* bare Cu(111), reaction HfCp(NMe2)3 → C11H22HfN3* + H* (by C-H scission; HfCp(NMe2)3 = (cyclopentadienyl)tris(dimethylamido)hafnium) at a full inhibitor layer of hexanethiol (bound by HexSH → C6H13S* + ½ H2; 6.1 per nm²), less one molecule per cell,, 1.48 nm² cell, gas at 10 Pa: transition-state theory on optB88-vdW//r2SCAN+rVV10 (remark: not checked against measurements; a lower path may exist; a surface atom is drawn up, over an unknown barrier; from a constrained structure, not a true saddle; the final products' energy is unknown; with estimated vibrations) log10(net TOF / s⁻¹) at 150 °C, without competing reactions -34.0, log10(net TOF / s⁻¹) at 250 °C, without competing reactions -28.0, log10(net TOF / s⁻¹) at 350 °C, without competing reactions -23.9
* amorphous 4:1:1 indium-gallium-zinc oxide, O atom (of a hydroxyl; neighbours In at 2.12 Å (which has 6 O), In at 2.12 Å (5 O), In at 2.38 Å (6 O); H at 0.978 Å; 0.98 Å from the defect) at interstitial H (charge +1; as a hydroxyl; nearest metals In at 2.3 Å, In at 2.6 Å, Zn at 2.6 Å, In at 2.6 Å and In at 2.8 Å): r2SCAN ΔSCF (remark: a learned potential made the glass; without the cell's charged background, about 0.2 eV higher per unit of positive charge) O 1s XPS binding energy shift vs. the mean over O atoms in the defect-free film 1.63 eV
* elementary step CCHCH(O)CH2CC* + * → CCCH2CH(O)CC* + H* on W(110): rev-vdW-DF2 (remark: not checked against measurements) energy of reaction with all species adsorbed separately -0.20 eV
* gas-phase ligand-exchange reaction AlCl3 + Si2H6 → AlHCl2 + SiH3SiH2Cl: ωB97X-D3(BJ) internuclear separation of the reacting Al–Cl bond in the first reactant 2.07 Å, Mayer bond order in reactant 1 of the Al–Cl bond involved in the reaction 1.27, Al Hirshfeld charge (first reactant) 0.54 e, second reactant's reacting Si–H bond length 1.49 Å, Mayer bond order (MBO) of the reactive Si–H bond in the second reactant 0.95, Hirshfeld partial charge on Si at the reaction site of the second reactant 0.2 e
* monoclinic hafnium oxide, substitutional vanadium on the Hf site, net spin 0 μB at charge +1 and 1 μB at charge 0: r²SCAN mass-weighted lattice relaxation ΔQ between the +1 and 0 charge states 2.13 amu^½ Å, largest atom displacement on changing charge state, +1/0 0.19 Å
* β-silicon nitride, point defect Bi_Si: r2SCAN with HSE06 band edges (remark: spin-orbit coupling matters here, and is left out; a charge may not be stable; the host's gap may be too narrow; this method missed its lab check) (+/0) thermodynamic transition level above the valence band edge 1.87 eV, donor ionization energy (+/0) 3.90 eV, acceptor ionization energy (0/−) 1.92 eV, (0/−) thermodynamic transition level below the conduction band edge 3.85 eV
* amorphous InGaZnO4 with a low mass density of 5.24 g cm⁻³, O atom (bonded to 2 Ga and 1 Zn; 3.54 Å from the defect) at an O vacancy holding one H (charge -1; as H on metal; the missing O was bonded to 1 In and 2 Zn; nearest metals Zn at 1.9 Å, In at 2.4 Å, Zn at 2.8 Å, Ga at 3.2 Å and Ga at 3.4 Å): r²SCAN (remark: such values missed their lab check; a learned potential made the glass; metals trap two of the electrons, and in HSE06 such forms are almost never as stable as charge +1) nuclear quadrupole coupling constant C_Q of ¹⁷O 5.40 MHz, η (EFG) 0.21
* EtOH adsorbed on α-quartz SiO2(0001) with 9.7 geminal silanols per nm², coverage 0.70 per nm², intact: r2SCAN+rVV10 adsorption-induced deformation energy of the surface 0.30 eV, adsorbate preparation energy 0.01 eV, interaction energy between the distorted adsorbate and distorted surface -1.01 eV, nonlocal dispersion component of E_ads -0.18 eV
* clean Mo(110) surface, reaction [C6H17N2Si]* + Ru(EtCp)2 → EtCp* + [C6H17N2Si]Ru(EtCp)* (Ru(EtCp)2 = bis(ethylcyclopentadienyl)ruthenium) at a full inhibitor layer of bis(dimethylamino)dimethylsilane (bound by SiMe2(NMe2)2 → SiC6H17N2* + ½ H2; 2.0 per nm²), 1.54 nm² cell, gas at 10 Pa: transition-state theory on r2SCAN+rVV10 (remark: not checked against measurements; from a constrained structure, not a true saddle; the final products' energy is unknown; with estimated vibrations) log10(net TOF / s⁻¹) at 150 °C, without competing reactions -53.3, log10(net TOF / s⁻¹) at 250 °C, without competing reactions -43.5, log10(net TOF / s⁻¹) at 350 °C, without competing reactions -36.7
* gadolinium and niobium co-doped o-HfO2 (Pbcn), dopant contents 3.12% Gd and 3.12% Nb of cation sites, stress-free, one quasi-random Hf30GdNbO64 cell: LDA (remark: not checked against measurements) shortest pseudocubic lattice parameter 4.899 Å, b_pc (a_pc ≤ b_pc ≤ c_pc) 5.147 Å, longest pseudocubic lattice constant 5.636 Å
* GeCl4 on the bare CoSi2(111) surface, terminated by a complete Si-Co-Si trilayer, coverage 0.91 per nm², intact: r2SCAN+rVV10 (remark: at best metastable, as a reacted form is lower in r2SCAN+rVV10) adsorption-induced deformation energy of the surface 0.00 eV, adsorbate preparation energy 0.00 eV, interaction energy between the distorted adsorbate and distorted surface -0.43 eV, nonlocal dispersion component of E_ads -0.33 eV, change in zero-point vibrational energy on adsorption 0.01 eV, ω_max of the adsorbate (harmonic) 450 1/cm
* Si–Si scission by aqueous NH4⁺/HF2⁻ in Si(OH)3-SiH3 (Si cluster model), 3 further explicit waters, etchant at 1 mol/L, its parts already together, associative path: ωB97M-V/SMD//B3LYP-D4 (remark: this method missed its lab check) complexation free energy at 25 °C (reactant complex minus separated reactants) 12.3 kJ/mol, free energy of the Si–F bond-forming transition state TS1 relative to the isolated reactants at 25 °C 42.4 kJ/mol, ΔG of the first intermediate (adduct) vs. separated reactants at 25 °C 30.2 kJ/mol, G_rel of the second TS (Si–Si bond rupture, 25 °C, zero at the isolated reactants) 61.2 kJ/mol, G(INT2) − G(separated reactants) at 25 °C (bond broken, new group on the center) 43.1 kJ/mol, TS3 free energy relative to the reactants at infinite separation (Si-F bond-forming step with H transfer, T = 25 °C) 73.9 kJ/mol
* a shorted capacitor of wurtzite Zn0.67Mg0.33O (0001) between N-ended TaN(111) electrodes, 8 cation planes thick, ordered alloy with zigzag chains of the rarer cation, rock-salt TaN strained to fit the film, abrupt single-domain model, planes counted from the interface that the polarization points away from: r2SCAN+rVV10 (remark: not checked against measurements; an electrode reconstructed) DOS at the Fermi level in cation layer 1 0.0066 per eV per cation, DOS at the Fermi level in cation layer 2 0.0030 per eV per cation, DOS at the Fermi level in cation layer 3 0.0031 per eV per cation, DOS at the Fermi level in cation layer 4 0.0024 per eV per cation, DOS at the Fermi level in cation layer 5 0.0016 per eV per cation, DOS at the Fermi level in cation layer 6 0.00085 per eV per cation
* w-Al0.75Sc0.25N:Y with Y at 4.17% of cation sites, stress-free, one quasi-random Al34Sc12Y2N48 cell, single domain: LDA (remark: not checked against measurements) elastic modulus C11 310 GPa, elastic modulus C12 154 GPa, elastic modulus C13 135 GPa, elastic modulus C33 222 GPa, elastic modulus C44 98 GPa
* bare α-Al2O3(0001), ordered monolayer of the carboxylic acid C11H5F17O2 (R-COOH → RCOO* + H*, R = 1H,1H,2H,2H-perfluorodecyl, H* on a surface anion), 3.41 molecules per nm², 2 per cell: BEEF-vdW on rev-vdW-DF2 geometries (remark: not checked against measurements; includes a rearrangement of the surface) SAM formation energy per molecule vs the unfunctionalized surface and gas-phase precursor (negative if exothermic) -2.99 eV
* one HF molecule on free-standing monolayer h-BN with a triangular nine-atom hole (six B and three N) whose 9 rim atoms each carry one H: RPBE-D3(0) on r2SCAN+rVV10 geometries (remark: r2SCAN+rVV10 missed its lab check on the few such cases measured; a lower path may be missing; partly strain, at r2SCAN+rVV10's lattice constant; only a gas that has settled in a well meets a barrier) energy of the penetration transition state with respect to the free gas -0.202 eV
* YAG (Y3Al5O12) in Ia-3d, Sn on Al's site, on the 16a site with 6 O neighbours at a mean 1.92 Å: HSE06 distance between Sn and its nearest neighbor O in the +1 charge state 2.02 Å, Sn displacement from the ideal lattice site, charge state +1 0.00 Å, distance between Sn and its nearest neighbor O in the -1 charge state 2.30 Å, Sn displacement from the ideal lattice site, charge state -1 0.01 Å
* Ru(0001), with a quarter layer of O in hcp hollows (2×2), N atom (in H3N2; bonded to 2 H and N, and to Ru of the surface) of the adsorbed product of the step N2H4 → NHNH2* + H* (N2H4 dissociates at a bond to H), coverage 0.99 per nm²: RPBE ΔSCF on r2SCAN+rVV10 geometries (remark: the product may have lower forms) Fermi-referenced N 1s XPS binding energy calibrated to a single measured peak 400.61 eV
* silicon (Si), (Na_i–Pt_Si) defect complex, net spin 1 μB at charge +2 and 0 μB at charge +1: DD-r2SCAN (remark: the spin is unsure; the pair isn't bound at some charges; such values missed their lab check) vertical emission energy for radiative capture of an electron by the defect in charge state +2 0.98 eV, vertical photoionization energy for hole emission from charge state +2 0.17 eV
* dinickel silicide (Ni2Si) in #62, point defect O_i: r²SCAN ΔV_rel, 192-site supercell 9.3 Å^3, nearest defect atom–Si distance 1.75 Å, Q_Bader(O), defect atom -1.61 e
* an isolated pair of neutral Tc and Pd atoms, lowest electronic state found, relative to the separate atoms: scalar-relativistic LDA (remark: not checked against measurements) pair interaction energy at an interatomic distance of 2.2 Å -3.700 eV
* gas-phase dissociative ionization e⁻ + GeCl2(PMe3) → GeCl2 + PMe3⁺ + 2 e⁻: PBE0-D3(BJ)//ωB97X-D3(BJ) (remark: not checked against measurements) minimum energy thermochemically required for the reaction at 0 K 8.83 eV
* clean (110) surface of In0.5Ga0.5As, etch step *AsH2 + *AsH → *As + AsH3(g) (AsH3 forming from AsH2 and a neighbouring AsH; once the site has reacted with 3 HF), 1.46 nm² cell: ωB97M-V//r2SCAN+rVV10 (remark: not checked against measurements; other bonds change too; the alloy is an ordered stand-in; the initial surface may have a lower form) reaction energy to the separated products, at the best site found 1.28 eV
* an isolated pair of neutral Sc and Ir atoms, lowest electronic state found, relative to the separate atoms: scalar-relativistic r2SCAN (remark: not checked against measurements; lacks spin-orbit coupling, which matters here) pair interaction energy at an interatomic distance of 1.6 Å -0.724 eV, pair interaction energy at an interatomic distance of 1.8 Å -4.868 eV